DFT results

- Na₄CuCl₅ (space group No. 12): r2SCANh E_f -1.80 eV atom⁻¹
- RaBa₃(PF₆)₈ (space group No. 38): HSE06+D3 E_f -3.07 eV atom⁻¹